DFT results

When the (Ge_Si + Va_C) complex in 4H-SiC (P6₃mc) (4H polytype, charge +1, spin 1/2, on the hexagonal site of Si and the quasi-cubic site of C, about Cs symmetry, nucleus: Si with 3 C at 1.84 to 1.89 Å, 3.27 Å from the atom with the most spin) is calculated with HSE06 (remark: the isotropic part lacks core polarization), the isotropic ²⁹Si hyperfine coupling a is -87.5 MHz and the axial ²⁹Si hyperfine coupling b (A∥ = a + 2b) is -13.6 MHz.
We ran HSE06 on a Ta_Si center in beta-Si₃N₄ (charge 0, spin 1/2, about Cs symmetry, nucleus: Si with 4 N at 1.70 to 1.73 Å, 3.2 Å from the atom with the most spin) (remark: the isotropic part lacks core polarization) and found that its isotropic ²⁹Si hyperfine coupling a is -29.3 MHz and its axial ²⁹Si hyperfine coupling b (A∥ = a + 2b) is -1.98 MHz.
When a Ga_Si center in α-quartz SiO₂ (P3₂21) (charge +1, spin 1, about C1 symmetry, nucleus: Si with 4 O at 1.58 to 1.69 Å, 1.69 Å from the atom with the most spin, the lower in isotropic coupling's size of 2 such) is calculated with HSE06 (remark: HSE06, which gave the structure, may spread the hole too far; the isotropic part lacks core polarization), the isotropic ²⁹Si hyperfine coupling a is 14.8 MHz and the axial ²⁹Si hyperfine coupling b (A∥ = a + 2b) is 0.36 MHz.
When the (Va_Ge + Va_Si) complex in zinc-blende SiGe (F4̄3m) (an ordered alloy, charge +1, spin 1/2, about Cs symmetry, nucleus: Si with 4 Ge at 2.40 to 2.41 Å, 3.92 Å from the atom with the most spin) is calculated with DD-PBE0 on HSE06 geometries (remark: the isotropic part lacks core polarization), the isotropic ²⁹Si hyperfine coupling a is -22.9 MHz and the axial ²⁹Si hyperfine coupling b (A∥ = a + 2b) is -4.14 MHz.
When interstitial Nb in diamond cubic Si (Fd-3m) (charge +2, spin 3/2, about Td symmetry, nucleus: Si with 4 Si at 2.34 to 2.44 Å and 1 Nb at 2.49 Å, 2.49 Å from the atom with the most spin, mean of 4 alike) is calculated with PBEsol on HSE06 geometries (remark: sensitive to the k-mesh; the isotropic part lacks core polarization), the isotropic ²⁹Si hyperfine coupling a is -2.04 MHz and the axial ²⁹Si hyperfine coupling b (A∥ = a + 2b) is 0.27 MHz.
We ran DD-PBE0 on HSE06 geometries on a Va_Si center in zircon-type ZrSiO₄ (charge -1, spin 1/2, about C1 symmetry, nucleus: Si with 4 O at 1.62 to 1.63 Å, 2.94 Å from the atom with the most spin) (remark: the state is in doubt; the isotropic part lacks core polarization) and found that its isotropic ²⁹Si hyperfine coupling a is -0.18 MHz and its axial ²⁹Si hyperfine coupling b (A∥ = a + 2b) is -0.49 MHz.
We ran HSE06 on Fe on Si's site in Si2N2O (Cmc21) (charge +1, spin 3/2, about C1 symmetry, nucleus: Si with 1 O at 1.61 Å and 3 N at 1.71 to 1.76 Å, 3.14 Å from the atom with the most spin) (remark: the ground state is unsure; the isotropic part lacks core polarization) and found that its isotropic ²⁹Si hyperfine coupling a is -9.48 MHz and its axial ²⁹Si hyperfine coupling b (A∥ = a + 2b) is -0.78 MHz.